Computed values

Formula	Symmetry	Case	Theory	Remark	Result
L12 PdCu3	Pm-3m	+1% uniaxial strain along [001]	LDA (VWN)	-	density of states within about 0.2 eV of the Fermi level 0.391 states/eV per atom; mean Fermi velocity 6.775 10⁵ m/s
AgAu3Al4O8	Imm2	-	HLE17	doubtful	hole mass (harmonic mean over directions) 0.812 m_e
Ni3AgCuGa3	#25	under 4 GPa pressure	TASK	-	computed band gap 0.00 eV
VS (vanadium(II) sulfide)	#62	-	PBEsol+DMFT	-	largest lasting moment of a d shell in the paramagnet 0.438 μB; largest instantaneous moment of a d shell 1.905 μB; mass enhancement of the quasiparticles 1.540
Zn5In2O8	I-4m2	-	SevenNet-0 (machine-learned potential)	-	shear modulus (Hill average) 29.88 GPa; Young's modulus (Hill average) 81.00 GPa; elastic constant C11 143.2 GPa; elastic constant C12 44.21 GPa; elastic constant C13 85.79 GPa; elastic constant C33 128.8 GPa
W2P3	#12	-	hybrid DFT (HSE06)	-	energy of formation -0.41 eV per atom
Cu2NiSn	R3m	at 5 GPa	hybrid DFT (HSE06)	-	density of states within about 0.2 eV of the Fermi level 0.310 states/eV per atom
Cs4CrGeBr12	#166	+3% [0001] uniaxial strain	DFT-PBEsol	-	mean transverse strain -0.543 %
HgFe	#123	-	LDA+SOC	not the ground state	density of states within about 0.4 eV of the Fermi level 1.762 states/eV per atom; largest spin moment on one atom 2.496 μB; largest orbital moment on one atom, in size 0.146 μB
TiSnPt2S8	C2/m	-	PET-OMAD-S+D3(BJ) (machine-learned potential)	-	lowest optical phonon at the zone centre (negative if imaginary) -167.8 cm⁻¹
BiSb3S3	#166	under biaxial strain of -1% in the (0001) plane	rVV10	-	volume 27.8 Å³ per atom
CH8N4O4S	#2	-	rVV10	doubtful: the cell isn't fully relaxed	mean electron mass 4.89 electron masses